GGA-PBE run on Pb1 Te3 Tl4 [I4/mcm] finished: mass density = 8.58 g/cc, decomposition energy (negative if stable) = -2 meV atom⁻¹, cohesive energy (E_coh) = 2.61 eV/atom [expt.: density 9.161 g/cm³ (tetragonal, calculated from measured lattice parameters, X-ray)]
r²SCAN run on Au2 Mg1 [I4/mmm] finished: energy release (−ΔE) on reactive uptake of N2 = 1.57 eV per molecule, N2 uptake by weight in the first reaction step = 0.7 %